First-principles data

Compound & Symmetry & Case & Method & Remark & Result \\
\hline
hexagonal GaN & - & interstitial O (O$_\text{i}$), charge -1, spin 1/2, about Cs symmetry, nucleus: O with 3 Ga at 1.80 to 2.11 Å, part of the defect, 2.1 Å from the atom with the most spin & HSE06 & this charge is never the stable one & ¹⁷O A-tensor eigenvalue of smallest magnitude -39.5 MHz; ¹⁷O HFC principal value A$_{ii}$ (second largest in magnitude) -39.5 MHz; oxygen-17 hyperfine interaction tensor eigenvalue farthest from zero -176 MHz; core spin-polarisation contribution to A$_{iso}$(¹⁷O) 38.9 MHz \\
clean TiN(100) surface & - & N atom (bonded to 2 C and Hf, and to Ti of the surface; N-C 1.47 Å, N-Hf 2.16 Å, N-surface Ti 2.29 Å) of intact adsorbed HfCp(NMe2)3, surface concentration Γ = 0.86 nm⁻² & r2SCAN+rVV10 & - & vertical position with respect to the top non-H surface atom prior to adsorption 2.2 Å \\
heavily phosphorus-doped 3C-SiC (F-43m, doping concentration 1.8×10²¹ cm⁻³, 3.7% Si-site substitution) & - & without spin-orbit coupling, periodic arrangement of neutral dopant atoms, undoped bulk r2SCAN cell dimensions & TASK on r2SCAN geometries & the same calculation in HSE06 missed its lab check & calculated band-gap change ΔE$_{g}$ for jellium electron doping of the pure host to the same carrier concentration -0.053 eV; Drude effective mass of the pure host with as many conduction electrons on a homogeneous positive background 0.354 m_e; unscreened plasma frequency of the undoped host with the same number of electrons in a jellium background 2.64 eV \\
Sc-doped AlN in the planar-constrained layered hexagonal phase (16.7% cation substitution, dopants sequentially filling neighboring (0001) planes) & - & Al$_{40}$Sc$_{8}$N$_{48}$ supercell, cell shape and volume relaxed to zero stress & LDA & not checked against measurements & ΔE relative to wurtzite 101.8 meV per formula unit \\
clean GaAs(001) beta2(2x4) & - & reaction Ga(CH3)3(g) → Ga(CH3)2* + CH3* (dissociative adsorption) at the two atoms of one dimer (bare As and bare As), dimer in the top layer, surface cell of 2.55 nm² & r2SCAN+rVV10 & - & r(Ga-As), bond formed, in the product geometry 2.48 Å; r(C-As), bond formed, in the product geometry 1.97 Å \\
ZnInGaO$_{4}$ & R3m, No. 160 & Cr incorporated on the Zn sublattice (CrZn), modeled as ordered, net defect charge +2 e, 2S = 2, defects at 1 × 10²⁶ m⁻³, scattering by free carriers omitted & PBEsol (partly with r2SCAN force constants) + T-matrix and Boltzmann transport & the same calculation in r2SCAN missed its lab check on dopants that give free carriers; the defect's scattering is probably a little low; leaves out scattering by the defect's spin or reorientation; the real, disordered material conducts heat much less well & in-plane (⊥ c) lattice thermal conductivity at 300 K 21.5 W/mK; c-axis lattice thermal conductivity κ$_{L}$ at 300 K 16.4 W/mK \\
Si$_{2}$N$_{2}$O & Cmc2$_{1}$, No. 36 & Cu incorporated on the Si sublattice (CuSi), charge -2, spin 1/2, about C1 symmetry, nucleus: Si with 1 O at 1.64 Å and 3 N at 1.65 to 1.74 Å, 2.93 Å from the atom with the most spin & r2SCAN on HSE06 geometries & - & integrated spin magnetization in the atom's Voronoi volume 0.004 electrons \\
HF on the clean TiO$_{2}$-terminated tetragonal SrTiO$_{3}$(001) surface & - & adsorbed without dissociation, 0.83/nm² & r2SCAN+rVV10 & the real surface's reconstruction is left out; at best metastable, as a reacted form is lower in r2SCAN+rVV10 & net atoms-in-molecules (Bader) charge on the adsorbate -0.07 e; vacuum level shift ΔE$_{vac}$ due to adsorption 0.58 eV \\